Calculated properties

When Ti8Bi9 (P4/nmm) is calculated with r2SCAN, the Ti 3d projected DOS at the Fermi level (states/eV per Ti atom) is 0.90, the Bi 6s projected DOS at the Fermi level (states/eV per Bi atom) is 0.013 and the Bi 6p projected DOS at the Fermi level (states/eV per Bi atom) is 0.17.
When sarcopside Fe3(PO4)2 (P21/c) is calculated with r2SCAN+U, the P-site Vzz is 2.10 ×10²¹ V/m² and the P-site field-gradient asymmetry parameter is 0.20.
When Cu4ScSe4 (I-42m) is calculated with r2SCAN, the avg. Bader vol. (Cu) is 15.3 Å³, the avg. Bader vol. (Sc) is 10.5 Å³ and the avg. Bader vol. (Se) is 27.8 Å³.
When GaZrTe (P4/nmm) is calculated with r2SCAN, the number of 4s electrons per gallium atom in filled states is 1.1, the occupied Ga 4s band centre relative to EF is -5.88 eV, the number of 4p electrons per gallium atom in filled states is 2.1, the occupied Ga 4p band centre relative to EF is -2.45 eV, the number of 4d electrons per zirconium atom in filled states is 3.1 and the occupied Zr 4d band centre relative to EF is -2.19 eV.
When BaSrRhAs (Amm2) is calculated with r2SCAN+rVV10, the abs(CQ) for Sr is 37.7 MHz, the max. NQR freq. (Sr) is 6.14 MHz, the Rh-site Vzz is -20.0 ×10²¹ V/m², the Rh-site field-gradient asymmetry parameter is 0.08, the As-site Vzz is -6.07 ×10²¹ V/m² and the As-site field-gradient asymmetry parameter is 0.22.
When Li2PdSb (F-43m) is calculated with r2SCAN, the avg. Bader vol. (Li) is 3.6 Å³, the avg. Bader vol. (Pd) is 25.3 Å³ and the avg. Bader vol. (Sb) is 31.4 Å³.
We ran r2SCAN on Mg6IrIn2 (Immm) and found that its CIELAB lightness L* is 83, its a* is -1, its CIE b* is -3 and its metric chroma C*ab is 3.
We ran r2SCAN+U on Li4Cu3FeO8 (R-3m) and found that its ab-plane effective electron mass is 1.0 m_e.
When KAgScBr6 (C2) is calculated with r2SCAN+rVV10, the electron DOS mass mde is 5.9 m_e, the effective conduction band density of states (300 K) is 3.6e+20 cm^-3, the E(next same-spin CB) − E(lowest CB) is 2.66 eV, the hole effective mass mp* is 7.2 m_e, the mh* (DOS) is 8.7 m_e and the valence-band effective DOS at room temperature is 6.4e+20 cm^-3.
We ran r2SCAN on Pd5Ag2Sn (I4/mmm) and found that its imaginary part of the dielectric constant due to interband transitions at 0.5 eV is 90, its imaginary part of the dielectric constant due to interband transitions at 0.75 eV is 93, its imaginary part of the dielectric constant due to interband transitions at 1 eV is 64, its imaginary part of the dielectric constant due to interband transitions at 1.25 eV is 43, its imaginary part of the dielectric constant due to interband transitions at 1.5 eV is 29 and its imaginary part of the dielectric constant due to interband transitions at 2 eV is 19.
We ran r2SCAN on MnNi2Zn2 (C2/m) and found that its elastic modulus c46 is -9.5 GPa.
We ran r2SCAN+rVV10 on Rb2MnSiTe4 (I-42m) and found that its barycentre of the filled part of the Te 5s band referenced to the valence band edge Ev is -10.38 eV, its number of 5p electrons per tellurium atom in filled states is 4.7 and its barycentre of the filled part of the Te 5p band referenced to the valence band edge Ev is -1.77 eV.
When Zn3P6N12Cl (R3m) is calculated with HSE06, the computed single-spin-channel band gap is 5.61 eV.
When Na2FeO3 (P-1) is calculated with r2SCAN+U, the E_above_hull is 20 meV/atom and the theoretical density is 3.84 g/cc.
When CaPd4 (Imma) is calculated with r2SCAN, the absorption cross section per unit volume of a small sphere in water from 400 to 700 nm is 20 μm²/μm³ and the absorption cross section per unit volume of a small sphere in water from 700 to 1350 nm is 6.0 μm²/μm³.
When ZrNb2Si2 (P4/mbm) is calculated with r2SCAN, the shear modulus is 122 GPa, the Young's modulus (Y) is 298 GPa, the Poisson ratio is 0.22, the theoretical density is 6.64 g/cc, the bulk modulus B is 180 GPa and the universal elastic anisotropy index is 0.05.
When LiMgAlH6 (P42nm) is calculated with r2SCAN, the enthalpy of formation is -0.24 eV per atom. When LiMgAlH6 (P321) is measured, the formation enthalpy is -186.4 kJ/mol, or -0.2147 eV/atom.
We ran r2SCAN+rVV10 on KBaSbS4 (P2_1/m) and found that its me* is 0.62 m_e.
When CaGaSnH (P3m1) is calculated with r2SCAN, the electron DOS mass mde is 0.69 m_e, the effective conduction band density of states (300 K) is 1.4e+19 cm^-3, the spacing of the two lowest CBs is 0.64 eV, the hole effective mass mp* is 0.16 m_e, the mh* (DOS) is 0.32 m_e and the valence-band effective DOS at room temperature is 4.5e+18 cm^-3.
When Sr3Ag4Au4 (Immm) is calculated with r2SCAN, the number of 4d electrons per silver atom in filled states is 9.9, the occupied Ag 4d band centre relative to EF is -4.72 eV, the number of 5d electrons per gold atom in filled states is 9.8 and the occupied Au 5d band centre relative to EF is -4.45 eV.
We ran r2SCAN on Ta2Pt9Cu (P4/mmm) and found that its shear modulus is 100 GPa, its Young's modulus (Y) is 267 GPa, its Poisson ratio is 0.33, its theoretical density is 19.8 g/cc, its bulk modulus B is 261 GPa and its universal elastic anisotropy index is 0.42.
When Sb2AsS2 (C2/m) is calculated with r2SCAN+rVV10 shifted to the HSE06 gap, the RI (long-wavelength limit) is 3.79, the ε∞ is 14.4, the n at 589 nm is 4.36, the Δn(λ → ∞) is 0.306, the birefringence (λ = 589 nm) is 1.150 and the photon energy at which the direct absorption coefficient reaches 1 μm⁻¹ is 0.90 eV.
We ran r2SCAN on Sc3PdGaAl2Ge2 (Amm2) and found that its imaginary part of the dielectric constant due to interband transitions at 0.5 eV is 43, its imaginary part of the dielectric constant due to interband transitions at 0.75 eV is 15, its imaginary part of the dielectric constant due to interband transitions at 1 eV is 24, its imaginary part of the dielectric constant due to interband transitions at 1.25 eV is 24, its imaginary part of the dielectric constant due to interband transitions at 1.5 eV is 23 and its imaginary part of the dielectric constant due to interband transitions at 2 eV is 22.
When Sr2CaRh (Cmcm) is calculated with r2SCAN+rVV10, the abs(CQ) for Ca is 2.19 MHz, the max. NQR freq. (Ca) is 0.462 MHz, the Rh-site Vzz is -1.53 ×10²¹ V/m² and the Rh-site field-gradient asymmetry parameter is 0.26.